revPBE+D3 run on ordered Mg0.5Zn0.5Se(11-20) surface (space group #156), 4.1 Å thick finished: IP = 6.0 eV